[PET-OMAD-S+D3(BJ) (machine-learned potential)] InAlP2 (Pmc21): volume = 22 Å3/atom
[MACE-MPA-0 (machine-learned potential)] Ag₂CdSn (P3m1): volume = 22 Å3/atom